Calculated properties

When MgAl2Te4 (I-4) is calculated with G0W0 with the Wannier-Mott model (from r2SCAN) (remark: with the binding by the Wannier-Mott model), the calculated optical gap by G0W0 and the Bethe-Salpeter equation is 3.46 eV and the energy of the lowest direct exciton by G0W0 and the Bethe-Salpeter equation is 3.46 eV.

When BeMg<sub>2</sub>Si<sub>3</sub>N<sub>6</sub> (Pna2<sub>1</sub>, no. 33) is calculated with G0W0 with the Bethe-Salpeter equation (from r2SCAN) (remark: estimated for the indirect exciton, with the direct one at 6.80 eV), the calculated optical gap by G0W0 and the Bethe-Salpeter equation is 6.33 eV.

We ran G0W0 with the Bethe-Salpeter equation (from r2SCAN) on SiB<sub>2</sub>F<sub>10</sub> (I-4m2, no. 119) and found that its calculated optical gap by G0W0 and the Bethe-Salpeter equation is 11.77 eV, its energy of the lowest direct exciton by G0W0 and the Bethe-Salpeter equation is 11.77 eV and its calculated binding energy of the exciton that the optical gap counts is 2.83 eV.

We ran G0W0 with the Bethe-Salpeter equation (from r2SCAN) on Rb4NaGeO3(NH)(NH2) (P-1) and found that its calculated optical gap by G0W0 and the Bethe-Salpeter equation is 3.19 eV, its energy of the lowest direct exciton by G0W0 and the Bethe-Salpeter equation is 3.21 eV and its calculated binding energy of the exciton that the optical gap counts is 0.78 eV.

When tetragonal barium metatitanate is calculated with G0W0 with the Bethe-Salpeter equation (from r2SCAN) (remark: estimated for the indirect exciton, with the direct one at 3.69 eV), the calculated optical gap by G0W0 and the Bethe-Salpeter equation is 3.19 eV. Experiment gives it a band gap of 3.22 eV (perovskite).